Calculated properties

## wurtzite AlN [#186], Zn–Zn complex (Zn<sub>Al</sub>–Zn<sub>Al</sub>), charge -1, spin 1/2, about Cs symmetry, nucleus: N with 4 Al at 1.88 to 1.90 Å, 2.95 Å from the atom with the most spin, mean of 2 alike
HSE06 results
principal ¹⁴N hyperfine value (smallest in size): -0.22 MHz
principal ¹⁴N hyperfine value (middle in size): -0.24 MHz
principal ¹⁴N hyperfine value (largest in size): 3.16 MHz
core-polarization part of the isotropic ¹⁴N hyperfine coupling: -0.99 MHz